## hexagonal ScCuGe (space group P-62m)
r2SCAN results
volume: 16.1 Å^3/atom

## double perovskite strontium copper tellurate
r²SCAN+U results
remark: with a line 82% as strong at 366 cm⁻¹
ν (strongest IR line): 649 cm^-1

## rhombohedral Zr₄CN₃ (space group R-3m)
r²SCAN, for the best-conducting or the mean polarisation results
remark: above a zero of ε1 at 2.61 eV that is too damped to count
lowest plasmon energy (best-conducting or mean polarization): 15.23 eV

## Ba2Sn3O8 (space group C2/m)
Boltzmann equation in r²SCAN results
ratio of coherence conductivity κc to total lattice thermal conductivity κL at 300 K (BTE with the r2SCAN functional): 3.40 %
highest-to-lowest directional ratio of lattice thermal conductivity κl at 300 K obtained by solving the BTE with r2SCAN force constants: 1.58
minimum over directions of the r2SCAN lattice thermal conductivity (LTC) at 300 K: 5.12 W/(m·K)
average phonon broadening relative to mode frequency at 300 K from the BTE with the r2SCAN functional: 1.75 %
orientation-averaged phonon thermal conductivity at 300 K from r²SCAN Boltzmann transport calculations: 6.56 W/(m·K)

## CuV2O6 (space group P-1)
HSE06, on the structure from r²SCAN, of the electrons alone, at long wavelengths results
refractive index n (HSE06): 2.118
birefringence Δn calculated with HSE06: 0.151

## orthorhombic CuGePS (space group Pca2₁), temperature: 300
r²SCAN+rVV10 results
c-axis phonon thermal conductivity κph at T = 300 K (Boltzmann transport equation, r²SCAN meta-GGA): 14.92 W/(m·K)

## Sc2AsS (space group R-3m)
isotropic Eliashberg theory in r²SCAN results
isotropic Eliashberg Tc (r2SCAN, SOC-corrected where applicable): 0.0 K

## tetragonal ordered Mg₀.₄Cd₀.₂Zn₀.₄Te (space group I-4m2)
r2SCAN results
mass per unit volume: 4.83 g/cc
decomposition energy (negative if stable): 15 meV atom⁻¹
atomisation energy per atom: 2.63 eV atom⁻¹

## orthorhombic Sc₂TeSe₂ (space group Immm)
phonons at Γ and the response to a field (r²SCAN+rVV10) results
static relative permittivity supplied to AMSET: 20.7
effective polar optical phonon energy: 33 meV

## Hf2Si (space group I4/mcm)
optB86b-vdW results
calculated Eg: 0.00 eV

## cubic Sc₄Pt₃Ga (space group Im-3m)
r2SCAN results
formation energy from the elements: -1.15 eV atom⁻¹

## BaZn2Sb2 (space group Pnma), (101) surface
r2SCAN results
surface formation energy: 0.50 J/m²